We ran DFT-PBEsol on P42/nmc-phase Hf0.5Zr0.5O2 whose cation sites are 6.25% Y and whose O sites are 1.56% vacant, the vacancies compensating the dopant (εxx = εyy = -3% referred to the polar phase's (001) plane, this phase's own lowest-energy orientation, one SQS realization, Hf15Zr15Y2O63) (remark: not checked against measurements) and found that its ⟨ε∞⟩ is 5.32.

When Sm-substituted m-phase HfO2 (P21/c) with a Sm cation fraction of 12.5% and a compensating O-vacancy fraction of 3.12% (zero pressure, one Hf28Sm4O62 SQS) is calculated with DFT-HSE06 (remark: not checked against measurements), the ⟨ε∞⟩ is 4.19.

We ran DFT (LDA) on polar orthorhombic ZrO2 (space group 29) with cation-site Lu at 6.25% and compensating O vacancies on 1.56% of the O sublattice (zero pressure, one Zr30Lu2O63 SQS) (remark: not checked against measurements) and found that its ⟨ε∞⟩ is 5.41.

When P42/nmc-phase ZrO2 whose cation sites are 6.25% La and whose O sites are 1.56% vacant, the vacancies compensating the dopant (zero pressure, one Zr30La2O63 SQS) is calculated with DFT-HSE06 (remark: not checked against measurements; the tetragonal cell is distorted, and is tetragonal only on average), the ⟨ε∞⟩ is 4.67.

We ran DFT-PBEsol on charge-compensated Gd/Ga co-doped polar orthorhombic Hf0.5Zr0.5O2 (Pca2_1) with Gd on 6.25% and Ga on 6.25% of cation sites and vacancies on 3.12% of O sites (zero pressure, one Hf14Zr14Gd2Ga2O62 SQS) (remark: not checked against measurements) and found that its ⟨ε∞⟩ is 5.19.

We ran r²SCAN+rVV10 on monoclinic (P21/c) ZrO2 with La on 6.25% of the cation sites, Ga on 6.25% of the cation sites and compensating vacancies on 3.12% of the O sites (stress-free, one quasi-random Zr28La2Ga2O62 cell) (remark: not checked against measurements) and found that its ⟨ε∞⟩ is 4.79.

We ran DFT-r2SCAN on monoclinic (P21/c) HfO2 with Si on 12.5% of the cation sites, with the dopants filling adjacent cation planes in turn, normal to the polar phase's a axis (stress-free, Hf28Si4O64 cell) (remark: not checked against measurements) and found that its ⟨ε∞⟩ is 4.41.

When Sm-substituted m-phase Hf0.5Zr0.5O2 (P21/c) with a Sm cation fraction of 18.8% and a compensating O-vacancy fraction of 4.69% (zero pressure, one Hf13Zr13Sm6O61 SQS) is calculated with DFT (LDA) (remark: not checked against measurements), the ⟨ε∞⟩ is 4.96.

When Cd-substituted m-phase HfO2 (P21/c) with a Cd cation fraction of 3.12% and a compensating O-vacancy fraction of 1.56% (zero pressure, one Hf31CdO63 SQS) is calculated with DFT-r2SCAN (remark: not checked against measurements), the ⟨ε∞⟩ is 4.52.

We ran DFT-PBEsol on Te-alloyed polar Pca2₁ ZrO2 with Te on 12.5% of cation sites (zero pressure, one Zr28Te4O64 SQS) (remark: not checked against measurements) and found that its ⟨ε∞⟩ is 5.84.

We ran r²SCAN+rVV10 on polar orthorhombic Hf0.5Zr0.5O2 (space group 29) with cation-site Ca at 3.12% and compensating O vacancies on 1.56% of the O sublattice (zero pressure, one Zr16Hf15CaO63 SQS) (remark: not checked against measurements) and found that its ⟨ε∞⟩ is 4.83.

We ran DFT-HSE06 on P21/c ZrO2 co-doped with 3.12% Al and 3.12% Gd on the cation sublattice, charge-compensated by vacancies on 1.56% of O sites (zero pressure, one Zr30AlGdO63 SQS) (remark: not checked against measurements) and found that its ⟨ε∞⟩ is 4.45.

We ran DFT-HSE06 on monoclinic (P21/c) HfO2 with Mn on 3.12% of the cation sites and compensating vacancies on 1.56% of the O sites (stress-free, one quasi-random Hf31MnO63 cell) (remark: not checked against measurements) and found that its ⟨ε∞⟩ is 4.23.

When 3.12 cat.% Sn-doped tetragonal HfO2 (P42/nmc) with 3.12% uncompensated O vacancies per O site (zero pressure, one Hf31SnO62 SQS) is calculated with DFT-HSE06 (remark: not checked against measurements; the tetragonal cell is distorted, and is tetragonal only on average; the cell is held, and may deform if free), the ⟨ε∞⟩ is 4.66.

When P42/nmc-phase HfO2 whose cation sites are 6.25% Gd and whose O sites are 1.56% vacant, the vacancies compensating the dopant (εxx = εyy = -1% referred to the polar phase's (111) plane, this phase's own lowest-energy orientation, one SQS realization, Hf30Gd2O63) is calculated with DFT-PBEsol (remark: not checked against measurements; the tetragonal cell is distorted, and is tetragonal only on average), the ⟨ε∞⟩ is 5.09.

We ran DFT-PBEsol on monoclinic (P21/c) Hf0.5Zr0.5O2 with Lu on 6.25% of the cation sites and compensating vacancies on 1.56% of the O sites (stress-free, one quasi-random Hf15Zr15Lu2O63 cell) (remark: not checked against measurements) and found that its ⟨ε∞⟩ is 5.05.

When monoclinic HfO2, space group P21/c, with In on 6.25% and Ta on 6.25% of cation sites (zero pressure, one Hf28In2Ta2O64 SQS) is calculated with r²SCAN+rVV10 (remark: not checked against measurements), the ⟨ε∞⟩ is 4.63.

We ran r²SCAN+rVV10 on polar orthorhombic (Pca21) ZrO2 with Ca on 6.25% of the cation sites and W on 6.25% of the cation sites (stress-free, one quasi-random Zr28Ca2W2O64 cell) (remark: not checked against measurements) and found that its ⟨ε∞⟩ is 5.10.

We ran r²SCAN+rVV10 on the tetragonal polymorph of HfO2 (P42/nmc) with 6.25% of its cation sites taken by Lu and 6.25% by Nb (zero pressure, one Hf28Lu2Nb2O64 SQS) (remark: not checked against measurements; the tetragonal cell is distorted, and is tetragonal only on average; the cell is held, and may deform if free) and found that its ⟨ε∞⟩ is 4.80.

When polar orthorhombic (Pca21) Hf0.5Zr0.5O2 with Eu on 18.8% of the cation sites and compensating vacancies on 4.69% of the O sites (stress-free, one quasi-random Hf13Zr13Eu6O61 cell) is calculated with r²SCAN+rVV10 (remark: not checked against measurements; the polar phase is strongly distorted; a more distorted form of the stress-free polar phase is lower), the ⟨ε∞⟩ is 4.71.

We ran r²SCAN+rVV10 on polar orthorhombic (Pca21) HfO2 with Al on 12.5% of the cation sites, Ti on 6.25% of the cation sites and compensating vacancies on 3.12% of the O sites (stress-free, one quasi-random Hf26Al4Ti2O62 cell) (remark: not checked against measurements; the polar phase is strongly distorted) and found that its ⟨ε∞⟩ is 4.62.

We ran DFT (LDA) on polar orthorhombic (Pca21) Hf0.5Zr0.5O2 with C on 3.12% of the cation sites (stress-free, one quasi-random Zr16Hf15CO64 cell) (remark: not checked against measurements) and found that its ⟨ε∞⟩ is 5.25.

We ran DFT (LDA) on the tetragonal polymorph of ZrO2 (P42/nmc) with 3.12% of its cation sites taken by Zn and 3.12% by Mo (zero pressure, one Zr30ZnMoO64 SQS) (remark: not checked against measurements) and found that its ⟨ε∞⟩ is 5.66.

We ran DFT-PBEsol on tetragonal (P42/nmc) Hf0.5Zr0.5O2 (clamped to the polar phase's (101) plane at +2% biaxial strain, in its own lowest orientation, one quasi-random Hf16Zr16O64 cell) (remark: not checked against measurements; the tetragonal cell is distorted, and is tetragonal only on average) and found that its ⟨ε∞⟩ is 5.32.